Simulation summary

* Cd₂HgCs₃Br₉ (space group P3̄m1, No. 164): r2SCAN+rVV10 dNN(Cd–Br) 2.74 Å, dNN(Hg–Br) 2.78 Å, dNN(Cs–Br) 3.89 Å